Sc6CN2S3 [C2/m]
functional: HSE06
calculated energy gap: 0.0 eV